DFT results

DFT (PBE) gives TiAlC2 (R-3m) a formation energy of -0.13 eV/atom.

DFT (PBEsol) gives the cobalt monoboride (001) surface (Pnma) (thickness t = 3.9 Å) a mean distance to the nearest neighbour of 1.861 Å, a distance between the film's outermost nuclei of 2.669 Å and a shortest distance between two atoms of 1.739 Å.